orthorhombic IrRhAu$_4$Zn$_{10}$ (space group Cmmm, no. 65) by SCAN+rVV10 (remark: doubtful: it includes the strain energy of another functional's geometry) => IrAu$_2$Zn$_5$–RhAu$_2$Zn$_5$ mixing energy (I4/mmm endmembers as reference) 0.158 meV/atom